DFT results

We ran rVV10 on antimony on the niobium site (SbNb) (site 2 of 2) in TaNb2MoS8 in #1 (1 in 4) and found that its DOS near E_F (about ±0.4 eV) is 0.522 states/eV per atom.
We ran DFT (PBEsol) on a neutral fluorine vacancy (VF) in Ba2CuO2F2 in #139 (35-atom cell) and found that its DOS near E_F (about ±0.4 eV) is 0.092 states/eV per atom.
We ran HSE06 hybrid DFT on HfCoNi4 in #216 and found that its DOS near E_F (about ±0.4 eV) is 0.378 states/eV per atom, its electron spin polarization in an energy window around E_F is -24.16 % and its largest single-site spin moment (m_max) is 1.911 Bohr magnetons.
We ran optB88-vdW on a neutral Pt-on-Ga antisite in Mg4Pt2GaSi in P-6m2 (32-atom cell) (remark: doubtful) and found that its DOS near E_F (about ±0.4 eV) is 0.268 states/eV per atom.